DFT (PBEsol) run on HfZrSn2Se8, sheet finished: enthalpy of mixing from the two-dimensional end members ZrSnSe4 and HfSnSe4 of the same structure type = 0.102 meV per atom